crystal	symmetry	system	functional	remark	result
Co5Cu3	Fmm2	-1% biaxial strain in the (010) plane	MEAM (force field)	-	mean atomic volume 11.4 Å³ per atom
monoclinic HfMoS4	Pm	under biaxial strain of +1% in the (001) plane	PBE	-	near-Fermi-level density of states (DOS, window half-width ≈ 0.2 eV) 0.545 states/eV per atom
rhombohedral Zn2Sn2C3	R3m	-	LDA (VWN)	-	calculated band-gap energy 0.00 eV
tetragonal Cs2Pb2Cl3Br3	P-4m2	-	rSCAN	doubtful: it includes the strain energy of another functional's geometry	formation enthalpy -1.64 eV/atom